Computed values

compound  case  functional  remark  result
bare Ru(0001) slab  one impact of a neutral 25 eV F atom, incidence along the surface normal, impact parameter 0.77 Å with respect to first-layer Ru and 1.30 Å with respect to Ru at 2.0 Å depth, surface temperature 0 K, depth counted downward from the top host atom  r2SCAN molecular dynamics  one trajectory, not a mean  PE gain (t = 0.5 fs) -2.14 eV; PE gain (t = 4.3 fs) -3.48 eV; PE gain (t = 8 fs) -3.39 eV; PE gain (t = 12.9 fs) 13.91 eV; PE gain (t = 18.4 fs) 0.23 eV; PE gain (t = 23.4 fs) 2.14 eV
reaction Ta(NH2)(Cp)* → TaCp(NH)* + H* on N-terminated ε-TaN(10-11)  -  RPBE//rev-vdW-DF2  this method puts whole depositions too far uphill  ΔE of reaction with adsorbates at infinite separation -1.04 eV